1. Mo (bcc) sigma-5 (310)[001] symmetric tilt boundary containing Zn, one solute atom per 0.78 nm²: RPBE (remark: the same calculation in r2SCAN missed its lab check) segregation energy at the most stable site, relative to a substitutional site in bulk Mo (negative = favorable segregation) -0.30 eV